DFT results

r²SCAN+rVV10 gives a free-standing (111) film of 5 cation layers cut from polar orthorhombic (Pca21) HfO2 (polar axis c, in-plane lattice relaxed, with areas as cut, bare) (remark: not checked against measurements) an effective coordination number in cation layer 1 (counted from the polarization's positive face) of 5.7, an effective coordination number in cation layer 2 (counted from the polarization's positive face) of 6.7, an effective coordination number in cation layer 3 (counted from the polarization's positive face) of 6.6, an effective coordination number in cation layer 4 (counted from the polarization's positive face) of 6.7 and an effective coordination number in cation layer 5 (counted from the polarization's positive face) of 5.7.
transition-state theory on ωB97M-V//r²SCAN+rVV10 gives the reaction Ge-H* + HfCl4 → Ge-HfCl3* + HCl on Si0.5Ge0.5(100)-(2×1), with one H on each dimer atom (1.22 nm² cell, gas at 10 Pa) (remark: r2SCAN+rVV10 missed its lab check on sticking probabilities; one random arrangement of the alloy; with estimated vibrations) a log10 of the rate constant of the reaction from the adsorbed state in s⁻¹ (250 °C) of -2.4.
HSE06 predicts that a Ga dopant on a Ge site in α-GeSe [Pnma, #62] (remark: a charge may not be stable; not checked against measurements) has a zero phonon line (electron capture at charge 0) of 0.90 eV, a relaxation energy (electron capture at charge 0) of 0.38 eV, a mean phonon energy (electron capture at charge 0) of 20 meV, a lower bound on the Huang Rhys factor (electron capture at charge 0) of 18.4, a classical barrier to nonradiative capture (electron capture at charge 0) of 0.18 eV and an emission peak if radiative (electron capture at charge 0) of 0.53 eV.
ωB97M-V/SMD//B3LYP-D4 predicts that the aqueous cleavage of the Hf-N bond of Hf(NH2)3-NHHf(NH2)3 (a cluster model of a nitrogen-rich nitride of Hf) by F⁻ (3 added explicit waters, c(etchant) = 1 mol/L, via initial addition of the new group to the metal) (remark: this method missed its lab check; the metal has fewer neighbors than in many solids, so may react far more easily than its film; the metal may hold too few waters; ωB97M-V's barriers on metals are below measured ones; forms with a further bridge, which can be much lower, were left out) has a Gibbs energy barrier at 25 °C (largest rise from the reactants or any minimum reached first) of 35.1 kJ/mol and a log10 of the Eyring rate per bond in s⁻¹ (25 °C, 1 mol/L of etchant) of 6.6.
r2SCAN predicts that an In atom (bonded to 5 O; 3.82 Å from the defect) at an O vacancy (charge 0; the missing O was bonded to 2 In and 3 Zn; nearest metals Zn at 1.7 Å, In at 2.0 Å, Zn at 2.2 Å, Zn at 2.6 Å and In at 2.6 Å) in amorphous InZnO_x (In/Zn = 1/1) (remark: not checked against measurements; a learned potential made the glass; with the core hole its sign may differ) has an initial-state In 1s binding-energy shift (relative to its element's mean in the defect-free film) of 0.32 eV and an initial-state In 1s binding-energy shift (relative to the same atom without the defect) of 0.01 eV.
ωB97M-V//r²SCAN+rVV10 gives the reaction TiCl* + F* + HCl(g) → TiCl2* + HF(g) at a top Ti atom (originally bonded to 4 O and 2 F) on fluorinated anatase TiO2(101) (10.3 F nm⁻²) (surface area of 1.16 nm² per cell) (remark: not checked against measurements; a state may be metastable) a reaction energy of the ligand's uptake of 0.37 eV.
ωB97M-V/C-PCM//B3LYP-D4 predicts that the aqueous cleavage of the Si-H bond of Si(SiH3)(CH3)(OH)-H (a cluster model of silicon with carbon) by OH⁻ (3 further explicit waters, etchant at 1 mol/L, associative path) (remark: this method missed its lab check) has a Gibbs energy of the reactant complex relative to the separated reactants (25 °C) of -10.4 kJ/mol, a Gibbs energy of the first transition state relative to the separated reactants (Si-O forms, 25 °C) of 41.7 kJ/mol, a Gibbs energy of the intermediate relative to the separated reactants (adduct, 25 °C) of 22.1 kJ/mol, a Gibbs energy of the second transition state relative to the separated reactants (Si-H breaks and 2 H transfers, 25 °C) of 40.9 kJ/mol and a Gibbs energy of the product complex relative to the separated reactants (25 °C) of -87.2 kJ/mol.
HSE06 gives interstitial Cu in MgO [Fm-3m] (charge +1) a distance from Cu to O (the 4 nearest O) of 1.94 Å and a distance from Cu to Mg (the 4 nearest Mg) of 2.18 Å.
r2SCAN predicts that an O atom (bonded to 1 In, 1 Ga and 1 Zn; 3.61 Å from the defect) at interstitial H (charge +1; as a hydroxyl; nearest metals Ga at 2.3 Å, Zn at 2.4 Å, Ga at 2.8 Å, In at 3.1 Å and Zn at 3.2 Å) in amorphous multicomponent oxide with In, Ga and Zn cations in a mole ratio of 4:2:3 (remark: such values missed their lab check; a learned potential made the glass; the sign means little, as η is near 1) has a quadrupole coupling C_Q of ¹⁷O of 4.46 MHz and a field-gradient asymmetry η of 0.94.
r2SCAN predicts that an O atom (bonded to 3 In; 2.62 Å from the defect) at an O vacancy (charge +2; the missing O was bonded to 4 In; nearest metals In at 2.2 Å, In at 2.3 Å, In at 2.3 Å, In at 2.7 Å and In at 3.6 Å) in In2O3 (amorphous) (remark: such values missed their lab check; a learned potential made the glass; includes a lasting rearrangement of the glass) has a quadrupole coupling C_Q of ¹⁷O of 2.03 MHz and a field-gradient asymmetry η of 0.78.
r²SCAN+rVV10 predicts that a surface Ru atom (bonded to H and 9 Ru, and to C of the adsorbate; 1.2 Å below the adsorbate-free surface's top heavy atom) beside reacted AlMe3 (split into C2H6Al (on O and Ru) and CH3 (on Ru)) on Ru(0001), with a quarter layer of O in hcp hollows (2×2) (coverage 0.99 per nm²) (remark: other products may be lower) has a bond length Ru-H of 1.95 Å, a shortest bond length Ru-Ru of 2.57 Å, a longest bond length Ru-Ru of 2.72 Å and a bond length Ru-C (to the adsorbate) of 2.31 Å.
r2SCAN predicts that an O atom (bonded to 3 In and 1 Zn; 3.22 Å from the defect) at interstitial H (charge -1; as H on metal; nearest metals Ga at 1.8 Å, Zn at 1.9 Å, In at 2.0 Å, Ga at 3.3 Å and Zn at 3.7 Å) in amorphous multicomponent oxide with In, Ga and Zn cations in a mole ratio of 2:2:1 (remark: not checked against measurements; a learned potential made the glass; usually not the lowest form at this charge; without the cell's charged background, about 0.2 eV higher per unit of positive charge; with the core hole its sign may differ) has an initial-state O 1s binding-energy shift (relative to its element's mean in the defect-free film) of -0.32 eV and an initial-state O 1s binding-energy shift (relative to the same atom without the defect) of 0.26 eV.
binary-encounter-Bethe (BEB) theory on Hartree-Fock orbitals with an ωB97M-V threshold predicts that gaseous SnH(OH)3 (name: hydridotrihydroxotin) (remark: not checked against measurements) has a peak total electron-impact ionization cross section of 8.67 Å² and an electron energy at the peak of the ionization cross section of 88 eV.
r2SCAN predicts that F at the Σ11 (113)[1-10] symmetric tilt grain boundary in fcc Cu (substituting on the most compressed Cu site, one solute atom per 0.85 nm²) (remark: this method missed its lab check) has a segregation energy from a substitutional site in bulk Cu (negative if bound) of -0.03 eV.
PBEsol on HSE06 geometries predicts that a C dopant on a N site in aluminum nitride (AlN) (charge 0, spin 1/2, about Cs symmetry, nucleus: Al with 3 N at 1.89 Å and 1 C at 1.93 Å, 1.93 Å from the atom with the most spin) has a quadrupole coupling eQVzz/h of ²⁷Al of -5.18 MHz and a net spin on the atom (in its Voronoi cell) of 0.005 electrons.
r²SCAN with semicore states gives an In atom (bonded to 5 O at 2.05 to 2.27 Å) in amorphous InGaZnO4 cooled from the melt at 3 K/ps (sample 8, generated by quenching, no defect introduced) (remark: such values missed their lab check, which had only other elements; a learned potential made the glass) a quadrupole coupling C_Q of ¹¹⁵In of 409 MHz.